FeO6Sb2 (space group P-31c, #163) was studied in PBEsol, where its ΔEf equals -1.4 eV/atom.